At the r²SCAN level, the random-alloy phase of Cd₀.₅Sr₀.₅CN₂ (R3̄m) shows a mean Cd–N NN distance of 2.41 angstrom and a mean Sr–N NN distance of 2.59 angstrom.
At the r²SCAN level, the random-alloy phase of TaSbO₅ (C2/c) shows a mean Ta–O NN distance of 2.00 angstrom and a mean Sb–O NN distance of 1.99 angstrom.
At the r²SCAN level, the random-alloy phase of Sc₀.₇₅Y₀.₂₅B₁₂ (Fm3̄m) shows a mean Sc–B NN distance of 2.75 angstrom and a mean Y–B NN distance of 2.77 angstrom.
According to r²SCAN, the random-alloy phase of Pd₃Si₀.₂₅P₀.₇₅ (Pnma) has a mean Pd–Si NN distance of 2.43 angstrom and a mean Pd–P NN distance of 2.42 angstrom.
At the r²SCAN level, the random-alloy phase of GdTa₀.₆₂₅Nb₀.₃₇₅O₄ (C2/c) shows a mean Ta–O NN distance of 1.90 angstrom and a mean Nb–O NN distance of 1.89 angstrom.
According to r²SCAN, the random-alloy phase of HfZrCuSb₃ (P4̄m2) has a mean Hf–Cu NN distance of 2.98 angstrom, a mean Hf–Sb NN distance of 2.97 angstrom, a mean Zr–Cu NN distance of 3.00 angstrom and a mean Zr–Sb NN distance of 2.98 angstrom.
According to r2SCAN+rVV10, a random alloy of In0.492Ga0.508P (F-43m) has a mean In–P NN distance of 2.53 angstrom and a mean Ga–P NN distance of 2.38 angstrom.
According to r2SCAN+rVV10, the random-alloy phase of Pb₀.₇₅₆Mg₀.₂₄₄Se (Fm3̄m) has a mean Pb–Se NN distance of 3.06 angstrom and a mean Mg–Se NN distance of 2.85 angstrom.